Calculated properties

| formula | system | method | remark | segregation energy from a substitutional site in bulk Ir (negative if bound) [eV] |
|---|---|---|---|---|
| Al solute atom at the [001] symmetric tilt Σ5 (310) grain boundary in face-centred cubic Ir | solute swapped for an Ir atom 2.9 Å from the plane of the boundary, one per 0.94 nm² of boundary area | r2SCAN meta-GGA | this method missed its lab check | 0.09 |